DFT results

RPBE at r2SCAN's lattice run on Si-I, substitutional nitrogen paired with substitutional gold, charge +1, Cs symmetry, local vibrational mode: the 2nd highest of 2 finished: harmonic wavenumber (64-site cell, one k-point) = 622 cm-1